Computed values

- LiCdSn in P6$_{3}$/mmc, on the lattice of LiAuSn: DFT (PBE) electronic DOS in a window of about ±0.2 eV centered on the Fermi energy 0.398 states/eV per atom